{"compound": "SrCuCo2F8", "space_group": "Cmmm", "method": "PBEsol", "lattice parameter along the a axis [Å]": 6.818, "b-axis length [Å]": 7.156, "c-axis lattice parameter [Å]": 6.501, "mass density [g/cm3]": 4.409, "mean nearest-neighbor separation [Å]": 2.020, "mean separation ⟨d⟩ between cobalt and its 6 closest neighbors [Å]": 2.018}